Simulation summary

| compound | system | theory | remark | shortest bond length N-Co (to the surface) [Å] | longest bond length N-Co (to the surface) [Å] | height above the adsorbate-free surface's top heavy atom [Å] |
|---|---|---|---|---|---|---|
| clean Co(0001) | N atom (bonded to 3 Co of the surface) of reacted NF3 (split into N (on Co) and 3 × F (on Co)), adsorbed at a surface density of 1.19 × 10¹⁴ per cm² | r2SCAN+rVV10 | other products may be lower | 1.76 | 1.86 | 1.1 |